With optB88-vdW//r2SCAN+rVV10, we obtain for the reaction Ru(EtCp)2 → C14H17Ru* + H* (by C-H scission; Ru(EtCp)2 = bis(ethylcyclopentadienyl)ruthenium) at a full inhibitor layer of (dimethylamino)trimethylsilane (bound by SiMe3(NMe2) → SiC5H14N* + ½ H2; 2.0 per nm²) on bare Cu(100) slab (1.01 nm² cell) (remark: not checked against measurements) a transition-state energy (relative to the separated reactants) of 1.28 eV, a shift of the transition-state energy by the inhibitor (inhibited less uninhibited surface, each at its best site) of 1.15 eV and a reaction energy (from the separated reactants to the adsorbed products) of 0.84 eV.

With r2SCAN+rVV10, we obtain for the reaction HfCp2Cl2 → C10H9Cl2Hf* + H* (by C-H scission; HfCp2Cl2 = dichlorobis(cyclopentadienyl)hafnium) at a full inhibitor layer of butanethiol (bound by BuSH → C4H9S* + ½ H2; 6.1 per nm²) on bare W(110) slab (1.48 nm² cell) (remark: not checked against measurements; from a constrained structure, not a true saddle; the inhibitors move aside, over an unknown barrier) a transition-state energy (relative to the separated reactants) of 6.47 eV, an activation barrier (from the adsorbed state) of 6.85 eV and a shift of the transition-state energy by the inhibitor (inhibited less uninhibited surface, each at its best site) of 8.80 eV.

With rev-vdW-DF2//r2SCAN+rVV10, we obtain for the reaction O-H* + HfCp(OMe)3 → O-Hf(C5H5)(OMe)2* + MeOH (HfCp(OMe)3 = (cyclopentadienyl)trimethoxohafnium) at a full inhibitor layer of (dimethylamino)trimethylsilane (bound by SiMe3(NMe2) + H* → SiC3H9* + C2H7N; 2.5 per nm²) on amorphous HfO₂ with 6.7×10¹⁴ OH/cm² (1.19 nm² cell) (remark: not checked against measurements; one patch of a glass that a learned potential made) a transition-state energy (relative to the separated reactants) of 0.49 eV, an activation barrier (from the adsorbed state) of 1.22 eV, a shift of the transition-state energy by the inhibitor (inhibited less uninhibited surface, each at its best site) of 1.98 eV, a reaction energy (from the separated reactants to the adsorbed products) of 0.36 eV and a reaction energy (from the separated reactants to the separated products) of 0.29 eV.

Calculations on the reaction MoO2Cl2 → MoOCl2* + O* at a full inhibitor layer of butylphosphonic acid (bound by BuPO3H2 → PC4H10O3* + ½ H2; 5.7 per nm²) on bare Ru(0001) slab (1.57 nm² cell) with optB88-vdW//r2SCAN+rVV10 (remark: not checked against measurements; a higher saddle may lie on the way; an inhibitor lifts off the surface, over an unknown barrier; includes a rearrangement of the surface; other bonds change too; the inhibitors move aside, over an unknown barrier; the reference layer relaxed to a lower form; the top may be a constrained point on the way into the layer) yield a transition-state energy (relative to the separated reactants) of 0.97 eV and a shift of the transition-state energy by the inhibitor (inhibited less uninhibited surface, each at its best site) of 3.44 eV.